First-principles data

Compound, Space group, Theory, Remark, Longitudinal wave speed cL in a polycrystal [km/s], Transverse elastic wave velocity in the polycrystal [km/s], Debye temperature from elastic constants [K]
Mo2SnPb3, Fmm2, DFT-PBEsol, -, 4.154, 2.413, 285.7
CaNiPt2Al2, Cmmm, GAM, -, 4.962, 2.897, 371.7
CuSbSn, F-43m, DFT-PBEsol, -, 3.575, 1.450, 173.2
YPdAu4, F-43m, PET-MAD-S 1.6 (machine-learned potential), -, 3.580, 1.638, 205.5
MoCr2Al, Fm-3m, PET-OMat-S (machine-learned potential), -, 6.510, 3.890, 535.4
Ta3As, Pm-3n, MACE-MPA-0 (machine-learned potential), -, 5.155, 2.269, 295.3
GaAl2BSb4, Pm, DFT-PBEsol, -, 4.654, 2.670, 298.6
Cd2CuZnO4, P-42m, DFT-r2SCAN, doubtful: it relaxed to a cell whose proportions differ from the given one's by over 8%, 4.329, 1.925, 276.1
B2 RhAl, -, PET-OMAD-S (machine-learned potential), -, 6.257, 3.469, 488.1
Rh7Al, Fm-3m, PET-MAD-S 1.6 (machine-learned potential), -, 6.042, 3.434, 475.9
HfFeIrIn, F-43m, DFT-HSE06, -, 5.064, 2.941, 385.8
Rb2ScInIBr5, P1, DFT-PBEsol, -, 2.401, 1.119, 113.2
L12-ordered AgCu3, -, optB88-vdW, -, 4.285, 2.029, 283.1
Ba2Mg2Te3Se, Pm, DFT-PBEsol, -, 3.596, 1.970, 207.6
InGaAl4P2Sb4, Cm, PET-OMat-S (machine-learned potential), -, 4.750, 2.700, 295.4
PtSiGe, Pmn2_1, DFT-PBEsol, -, 4.826, 2.513, 328.4